Mn$_4$Sr$_7$O$_{15}$ in I4/mmm, No. 139 was studied in Boltzmann equation in r²SCAN+U, where its share of the lattice thermal conductivity that is tunnelling between modes at 300 K by the Boltzmann equation in r2SCAN+U equals 6.69 % and its mean width of the phonons, as a share of their frequency, in r2SCAN+U at 300 K equals 2.0 %.

Ni$_3$O$_4$ in Cmmm, No. 65 was studied in Boltzmann equation in r²SCAN+U, where its share of the lattice thermal conductivity that is tunnelling between modes at 300 K by the Boltzmann equation in r2SCAN+U equals 1.06 % and its mean width of the phonons, as a share of their frequency, in r2SCAN+U at 300 K equals 1.1 %.

Within Boltzmann equation in r²SCAN+U, CuYO$_2$ in P2/c, No. 13 is found to have a share of the lattice thermal conductivity that is tunnelling between modes at 300 K by the Boltzmann equation in r2SCAN+U of 2.23 %, a ratio of the best direction's lattice thermal conductivity to the worst's at 300 K by the Boltzmann equation in r2SCAN+U of 2.05, a lattice thermal conductivity in its worst direction at 300 K by the Boltzmann equation in r2SCAN+U of 6.78 W/(m K), a mean width of the phonons, as a share of their frequency, at 300 K by the Boltzmann equation in r2SCAN+U of 1.78 % and a mean lattice thermal conductivity in r2SCAN+U at 300 K of 10.0 W/(m K).

Cu$_2$Ac$_2$O$_5$ in Ima2, No. 46 was studied in Boltzmann equation in r²SCAN+U, where its share of the lattice thermal conductivity that is tunnelling between modes at 300 K by the Boltzmann equation in r2SCAN+U equals 23.98 % and its mean width of the phonons, as a share of their frequency, in r2SCAN+U at 300 K equals 6.4 %.

Within Boltzmann equation in r²SCAN+U, triclinic Nd4NiMn3O12 in P-1, no. 2 is found to have a share of the lattice thermal conductivity that is tunnelling between modes at 300 K by the Boltzmann equation in r2SCAN+U of 8.73 % and a mean width of the phonons, as a share of their frequency, at 300 K by the Boltzmann equation in r2SCAN+U of 2.09 %.

Within Boltzmann equation in r²SCAN+U, PtCuLa$_4$Ba$_2$O$_{10}$ in Cmmm, No. 65 is found to have a share of the lattice thermal conductivity that is tunnelling between modes at 300 K by the Boltzmann equation in r2SCAN+U of 19.69 % and a mean width of the phonons, as a share of their frequency, in r2SCAN+U at 300 K of 3.1 %.

Within Boltzmann equation in r²SCAN+U, PtFeKO$_4$ in P-1, No. 2 is found to have a share of the lattice thermal conductivity that is tunnelling between modes at 300 K by the Boltzmann equation in r2SCAN+U of 3.72 % and a mean width of the phonons, as a share of their frequency, in r2SCAN+U at 300 K of 1.5 %.

Within Boltzmann equation in r²SCAN+U, Ni5O8 in C2/m is found to have a share of the lattice thermal conductivity that is tunnelling between modes at 300 K by the Boltzmann equation in r2SCAN+U of 0.65 % and a mean width of the phonons, as a share of their frequency, in r2SCAN+U at 300 K of 0.6 %.

Within Boltzmann equation in r²SCAN+U, V2WO6 in P42/mnm is found to have a share of the lattice thermal conductivity that is tunnelling between modes at 300 K by the Boltzmann equation in r2SCAN+U of 5.60 % and a mean width of the phonons, as a share of their frequency, in r2SCAN+U at 300 K of 1.9 %.

V$_3$Ca$_2$O$_8$ in C2/m, No. 12 was studied in Boltzmann equation in r²SCAN+U, where its share of the lattice thermal conductivity that is tunnelling between modes at 300 K by the Boltzmann equation in r2SCAN+U equals 10.10 % and its mean width of the phonons, as a share of their frequency, in r2SCAN+U at 300 K equals 3.5 %.

Within Boltzmann equation in r²SCAN+U, columbite-type nickel metavanadate is found to have a share of the lattice thermal conductivity that is tunnelling between modes at 300 K by the Boltzmann equation in r2SCAN+U of 12.18 % and a mean width of the phonons, as a share of their frequency, at 300 K by the Boltzmann equation in r2SCAN+U of 2.01 %.

Mn$_2$Li$_2$OF$_6$ in P-1, No. 2 was studied in Boltzmann equation in r²SCAN+U, where its share of the lattice thermal conductivity that is tunnelling between modes at 300 K by the Boltzmann equation in r2SCAN+U equals 26.30 % and its mean width of the phonons, as a share of their frequency, at 300 K by the Boltzmann equation in r2SCAN+U equals 4.35 %.

VO(AsO$_4$) (vanadyl arsenate) in Cc, No. 9 was studied in Boltzmann equation in r²SCAN+U, where its share of the lattice thermal conductivity that is tunnelling between modes at 300 K by the Boltzmann equation in r2SCAN+U equals 9.71 %, its ratio of the lattice thermal conductivity in r2SCAN+U at 300 K in the best direction to that in the worst equals 2.4, its lattice thermal conductivity in r2SCAN+U at 300 K in the worst direction equals 2.61 W/(m K), its mean width of the phonons, as a share of their frequency, in r2SCAN+U at 300 K equals 2.1 % and its mean lattice thermal conductivity at 300 K by the Boltzmann equation in r2SCAN+U equals 3.98 W/(m K).

SrCuO2 in Cmcm was studied in Boltzmann equation in r²SCAN+U, where its share of the lattice thermal conductivity that is tunnelling between modes at 300 K by the Boltzmann equation in r2SCAN+U equals 3.67 % and its mean width of the phonons, as a share of their frequency, at 300 K by the Boltzmann equation in r2SCAN+U equals 2.20 %.

Within Boltzmann equation in r²SCAN+U, NiTa$_2$O$_6$ (nickel tantalate) in P4$_2$/mnm, No. 136 is found to have a share of the lattice thermal conductivity that is tunnelling between modes at 300 K by the Boltzmann equation in r2SCAN+U of 8.29 % and a mean width of the phonons, as a share of their frequency, at 300 K by the Boltzmann equation in r2SCAN+U of 3.07 %.

Within Boltzmann equation in r²SCAN+U, MoO(PO4) in Cc is found to have a share of the lattice thermal conductivity that is tunnelling between modes at 300 K by the Boltzmann equation in r2SCAN+U of 5.25 % and a mean width of the phonons, as a share of their frequency, at 300 K by the Boltzmann equation in r2SCAN+U of 1.69 %.

Within Boltzmann equation in r²SCAN+U+rVV10, beta-titanium trichloride is found to have a share of the lattice thermal conductivity that is tunnelling between modes at 300 K by the Boltzmann equation in r2SCAN+U of 2.28 % and a mean width of the phonons, as a share of their frequency, at 300 K by the Boltzmann equation in r2SCAN+U of 3.34 %.

Ca2W3O8 in Cm was studied in Boltzmann equation in r²SCAN+U, where its share of the lattice thermal conductivity that is tunnelling between modes at 300 K by the Boltzmann equation in r2SCAN+U equals 1.89 %, its ratio of the best direction's lattice thermal conductivity to the worst's at 300 K by the Boltzmann equation in r2SCAN+U equals 1.86, its lattice thermal conductivity in its worst direction at 300 K by the Boltzmann equation in r2SCAN+U equals 7.25 W/(m K), its mean width of the phonons, as a share of their frequency, at 300 K by the Boltzmann equation in r2SCAN+U equals 1.11 % and its mean lattice thermal conductivity at 300 K by the Boltzmann equation in r2SCAN+U equals 10.63 W/(m K).

Within Boltzmann equation in r²SCAN+U, ZnNiP2O7 in P21/c is found to have a share of the lattice thermal conductivity that is tunnelling between modes at 300 K by the Boltzmann equation in r2SCAN+U of 15.00 % and a mean width of the phonons, as a share of their frequency, at 300 K by the Boltzmann equation in r2SCAN+U of 2.20 %.

FeAl(BO3)2 in R32 was studied in Boltzmann equation in r²SCAN+U, where its share of the lattice thermal conductivity that is tunnelling between modes at 300 K by the Boltzmann equation in r2SCAN+U equals 3.00 % and its mean width of the phonons, as a share of their frequency, at 300 K by the Boltzmann equation in r2SCAN+U equals 0.80 %.

VZn$_2$O$_4$ in Imma, No. 74 was studied in Boltzmann equation in r²SCAN+U, where its share of the lattice thermal conductivity that is tunnelling between modes at 300 K by the Boltzmann equation in r2SCAN+U equals 9.58 % and its mean width of the phonons, as a share of their frequency, in r2SCAN+U at 300 K equals 3.6 %.

V$_2$TiCr$_2$O$_{10}$ in Pc, No. 7 was studied in Boltzmann equation in r²SCAN+U, where its share of the lattice thermal conductivity that is tunnelling between modes at 300 K by the Boltzmann equation in r2SCAN+U equals 10.34 % and its mean width of the phonons, as a share of their frequency, at 300 K by the Boltzmann equation in r2SCAN+U equals 1.90 %.

Within Boltzmann equation in r²SCAN+U, KNaNi2O4 in P21/c is found to have a share of the lattice thermal conductivity that is tunnelling between modes at 300 K by the Boltzmann equation in r2SCAN+U of 6.00 % and a mean width of the phonons, as a share of their frequency, at 300 K by the Boltzmann equation in r2SCAN+U of 1.70 %.

CaFeF5 in P21/c was studied in Boltzmann equation in r²SCAN+U, where its share of the lattice thermal conductivity that is tunnelling between modes at 300 K by the Boltzmann equation in r2SCAN+U equals 44.00 % and its mean width of the phonons, as a share of their frequency, at 300 K by the Boltzmann equation in r2SCAN+U equals 5.80 %.